Calculated properties

the gas-phase reaction GaMe2Cl + NH3 → GaMeCl(NH2) + CH4 was studied in CCSD(T)//PBE0-D3(BJ) (remark: not checked against measurements), where its heat of reaction at 298 K (ΔH, negative if exothermic) equals -54.2 kJ mol⁻¹. the gas-phase reaction InH2(NHMe) → InH3 + HN=CH2 was studied in CCSD(T)//PBE0-D3(BJ) (remark: not checked against measurements), where its heat of reaction at 298 K (ΔH, negative if exothermic) equals 124.4 kJ mol⁻¹. Within PBE0-D3(BJ), the gas-phase reaction CH3CCN(CH3)CH3 → CH3N(CH3)CCCH2 + H (remark: not checked against measurements) is found to have a ΔH_rxn at 298 K of 344.3 kJ mol⁻¹ and a reaction entropy at 298 K and 1 bar of 117 J/(mol K). the gas-phase reaction CH3C(CH2)NH2 → CH2C(CH2)NH2 + H was studied in ωB97M-V//PBE0-D3(BJ) (remark: not checked against measurements), where its ΔH_rxn at 298 K equals 375.8 kJ mol⁻¹. Within r²SCAN-D4//PBE0-D3(BJ), the gas-phase reaction Si2Cl6 + NH3 → Si(SiCl3)Cl2(NH2) + HCl is found to have a heat of reaction at 298 K (ΔH, negative if exothermic) of 21.9 kJ mol⁻¹. the homogeneous gas-phase silylation step SiHCl3 + SiH2Cl2 → SiHCl2SiHCl2 + HCl was studied in CCSD(T)//ωB97X-D3(BJ) (remark: not checked against measurements), where its heat of reaction ΔH at 298 K equals 100.0 kJ mol⁻¹. the gas-phase reaction Bi(NEtMe)3 → BiH(NEtMe)2 + MeN=CHMe was studied in ωB97M-V//PBE0-D3(BJ) (remark: not checked against measurements), where its heat of reaction at 298 K (ΔH, negative if exothermic) equals 78.0 kJ mol⁻¹, its Gibbs free energy of reaction at 298 K and 1 bar equals 22 kJ mol⁻¹, its Gibbs free energy of reaction at 500 K and 1 bar equals -18 kJ mol⁻¹ and its Gibbs free energy of reaction at 700 K and 1 bar equals -58 kJ mol⁻¹. the gas-phase protolysis Ir(Me-amd)(CO)2 + N2H4 → Ir(NH2NH)(CO)2 + HMe-amd (HMe-amd: N,N'-dimethylacetamidine, Me-amd: N,N'-dimethylacetamidinate) was studied in ωB97M-V//ωB97X-D3(BJ) (remark: this method missed its lab check on transition metals' reaction enthalpies), where its heat of reaction ΔH at 298 K equals 56.9 kJ mol⁻¹, its ΔG of reaction at 100 °C and 1 bar equals 52.7 kJ mol⁻¹, its ΔG of reaction at 200 °C and 1 bar equals 50.1 kJ mol⁻¹, its ΔG of reaction at 300 °C and 1 bar equals 47.1 kJ mol⁻¹ and its ΔG of reaction at 400 °C and 1 bar equals 43.9 kJ mol⁻¹. Within RPBE//PBE0-D3(BJ), the gas-phase reaction Sc(acac)3 → Sc(acac)2 + acac (acac: acetylacetonate) (remark: not checked against measurements) is found to have a ΔH_rxn at 298 K of 347.9 kJ mol⁻¹. the vapor-phase ligand metathesis of SiH2Cl2 with Zn(C2H5)2 giving SiHCl2CH2CH3 and ZnH(C2H5) was studied in PBE0-D3(BJ)//ωB97X-D3(BJ) (remark: not checked against measurements), where its heat of reaction ΔH at 298 K equals -44.5 kJ mol⁻¹. Within CCSD(T)//PBE0-D3(BJ), the gas-phase reaction BCl2(NEtMe) → BHCl2 + MeN=CHMe (remark: not checked against measurements) is found to have a heat of reaction at 298 K (ΔH, negative if exothermic) of 209.2 kJ mol⁻¹. the gas-phase reaction LaCp3 + H2O → LaCp2(OH) + CpH was studied in PBE0-D3(BJ) (remark: not checked against measurements), where its heat of reaction at 298 K (ΔH, negative if exothermic) equals 53.4 kJ mol⁻¹ and its reaction entropy at 298 K and 1 bar equals 66 J/(mol K). the gas-phase reaction Al(CH3CH2CH2CH2)(CH3)2 → Al(CH3) + CH3CH2CH2CH2CH3 was studied in optB88-vdW//PBE0-D3(BJ) (remark: not checked against measurements), where its ΔH_rxn at 298 K equals 133.7 kJ mol⁻¹. Within ωB97M-V//ωB97X-D3(BJ), the gas-phase ligand exchange WCl6 + AlH(CH3)2 → WHCl5 + Al(CH3)2Cl (remark: not checked against measurements) is found to have a heat of reaction ΔH at 298 K of -105.3 kJ mol⁻¹, a ΔG of reaction at 100 °C and 1 bar of -117.7 kJ mol⁻¹, a ΔG of reaction at 200 °C and 1 bar of -121.0 kJ mol⁻¹, a ΔG of reaction at 300 °C and 1 bar of -124.3 kJ mol⁻¹ and a ΔG of reaction at 400 °C and 1 bar of -127.5 kJ mol⁻¹. the gas-phase reaction AlMeCl2 + NH3 → AlCl2(NH2) + CH4 was studied in PBE0-D3(BJ) (remark: not checked against measurements), where its heat of reaction at 298 K (ΔH, negative if exothermic) equals -82.5 kJ mol⁻¹ and its reaction entropy at 298 K and 1 bar equals -17 J/(mol K). Within CCSD(T)//ωB97X-D3(BJ), the vapor-phase ligand metathesis of RhCl3 with Zn(C2H5)2 giving Rh(C2H5)Cl2 and Zn(C2H5)Cl (remark: not checked against measurements; a ground state's spin is unsure) is found to have a heat of reaction ΔH at 298 K of -198.5 kJ mol⁻¹.